[rev-vdW-DF2//r2SCAN+rVV10] hydroxylated wurtzite ZnO(0001) with 5.6 bridging OH/nm², reaction OH* + HCOOH → O2CH* + H2O (surface group's replacement), 1.08 nm² cell (remark: not checked against measurements; no saddle was found; the polar slab has an unscreened field; the product isn't quite the equation's): max(E_j − E_i) over all states i and later states j of the reaction path, including the desorbed state = 1.06 eV
[HSE06-D3(BJ)//r2SCAN+rVV10] fluorinated m-HfO2(-111) with 18.3 F/nm², ligand transfer F* + Al(C2H5)3 → C2H5* + AlF(C2H5)2, which hands C2H5 to a top Hf atom (originally bonded to 5 F and 3 O), 1.31 nm² cell (remark: r2SCAN+rVV10 missed its lab check on barriers; a higher saddle may lie on the way; a more strongly bound state lies off this path; the starting site has a lower form; the surface is metastable, as it has a lower form): largest cumulative energy rise from any state to a later one on the reaction and desorption pathway = 1.87 eV